Calculated properties

- a single Cu adatom on Si(100)-(2×1), with one NH2 and one H on each dimer, and every NH2 on the same side of the row, unreacted with the surface: rev-vdW-DF2 (remark: the same calculation in r2SCAN+rVV10 missed its lab check; an atom lies within the surface) adsorption energy relative to the isolated gas-phase atom (positive = exothermic) 1.82 eV